{"formula": "amorphous SiO2 with 4.1 OH per nm²", "case": "C atom (in C8H25MoN4; bonded to 3 H and N; one of 8 alike) of reacted Mo(NMe2)4 (turned into C8H25MoN4 (with H from the slab, on O)), coverage 0.69 per nm²", "xc": "r2SCAN ΔSCF on r2SCAN+rVV10 geometries", "remark": "not checked against measurements; one small patch, and a learned potential made the glass; the surface is metastable, as it has a lower form; other products may be lower", "core-level C 1s binding-energy shift (relative to C bonded to 3 H and N in gaseous Mo(NMe2)4) [eV]": -0.25, "initial-state part of the C 1s shift (relative to C bonded to 3 H and N in gaseous Mo(NMe2)4) [eV]": 0.28, "final-state (screening) part of the C 1s shift (relative to C bonded to 3 H and N in gaseous Mo(NMe2)4) [eV]": -0.53}
{"formula": "hydroxylated monoclinic HfO2(-111), with 2.3 terminal OH and 2.3 bridging OH per nm²", "case": "C atom (bonded to H and 2 C; one of 2 alike) of intact adsorbed pyrrole, coverage 0.76 per nm²", "xc": "PBEsol ΔSCF on r2SCAN+rVV10 geometries", "remark": "not checked against measurements", "core-level C 1s binding-energy shift (relative to C bonded to H and 2 C in gaseous pyrrole) [eV]": -0.58}
{"formula": "bare TiN(100) surface", "case": "C atom (in CHO2; bonded to H and 2 O) of reacted HCOOH (split into CHO2 (on Ti) and H (on N)), areal coverage of 0.86 per square nanometer", "xc": "r2SCAN ΔSCF on r2SCAN+rVV10 geometries", "remark": "not checked against measurements; other products may be lower", "vacuum-referenced C 1s BE shift (WF of the adsorbate-free surface added) from C coordinated to H and 2 O in HCOOH vapor [eV]": -5.50, "initial-state part of the C 1s shift (relative to C bonded to H and 2 O in gaseous HCOOH, after adding the adsorbate-free surface's work function) [eV]": -0.73, "final-state (screening) part of the C 1s shift (relative to C bonded to H and 2 O in gaseous HCOOH, after adding the adsorbate-free surface's work function) [eV]": -4.77}
{"formula": "Ru(0001), with a full layer of H in fcc hollows", "case": "C atom (in C5H9N2, which has no bond to the surface; bonded to 3 H and N; one of 2 alike) of reacted 1,3-dimethylimidazol-2-ylidene (turned into C5H9N2 (with H from the slab, with no bond to the surface)), coverage 0.99 per nm²", "xc": "PBEsol ΔSCF on r2SCAN+rVV10 geometries", "remark": "not checked against measurements; other products may be lower; the hole is probably overscreened in this small cell; a charge-transfer final state, so the main line may lie higher", "core-level C 1s binding-energy shift (relative to C bonded to 3 H and N in gaseous IMe, after adding the adsorbate-free surface's work function) [eV]": 0.52}
{"formula": "bare RuAl(110) surface", "case": "C atom (bonded to 3 H and N; C-N 1.47 Å; one of 6 alike) of intact adsorbed Ti(NMe2)4, areal coverage of 1.00 per square nanometer", "xc": "r2SCAN ΔSCF on r2SCAN+rVV10 geometries", "remark": "not checked against measurements", "XPS chemical shift of C 1s relative to carbon bonded to 3 H and N in gaseous tetrakis(dimethylamido)titanium, corrected by adding the adsorbate-free substrate's work function [eV]": -0.72, "initial-state part of the C 1s shift (relative to C bonded to 3 H and N in gaseous Ti(NMe2)4, after adding the adsorbate-free surface's work function) [eV]": 1.44, "final-state (screening) part of the C 1s shift (relative to C bonded to 3 H and N in gaseous Ti(NMe2)4, after adding the adsorbate-free surface's work function) [eV]": -2.16}
{"formula": "(2×1)-reconstructed Si(100) surface with each dimer atom capped by one Cl", "case": "C atom (in CH2O2; bonded to H and 2 O, and to Si of the surface) of reacted HCOOH (inserted into a surface Si-Si bond), areal coverage of 0.85 per square nanometer", "xc": "HSE06 ΔSCF on r2SCAN+rVV10 geometries", "remark": "not checked against measurements; other products may be lower", "C 1s core-level shift relative to C bonded to H and 2 O in gas-phase HCOOH [eV]": -3.32}
{"formula": "nitrided SiO2 film on the polar 4H-SiC surfaces", "case": "C atom (bonded to 2 H at 1.08 to 1.10 Å and 2 Si at 1.94 to 1.98 Å; bonded to the added H; 0.7 Å into the amorphous SiO2 from the interface at the Si face (0001) of 4H-SiC) at interstitial H (charge +1; 1.6 Å into the amorphous SiO2 from the interface at the Si face (0001) of 4H-SiC) in a stack", "xc": "HSE06 ΔSCF", "remark": "atoms' shifts narrowly missed their lab check; one small model of the interface; includes this model's interface dipole", "C 1s binding energy shift with respect to the average in the interior of defect-free 4H-SiC [eV]": 0.89}
{"formula": "p(2×1)-O/Mo(110) (0.5 ML, threefold hollow)", "case": "C atom (in CO; bonded to O, and to 2 Mo of the surface) of reacted Mo(CO)6 (split into C5MoO5 (on Mo and O) and CO (on Mo)), areal coverage of 0.89 per square nanometer", "xc": "PBEsol ΔSCF on r2SCAN+rVV10 geometries", "remark": "not checked against measurements; other products may be lower", "C 1s core-level shift (work function of the adsorbate-free surface added) with respect to C bound to O and Mo in gaseous molybdenum hexacarbonyl [eV]": -2.93}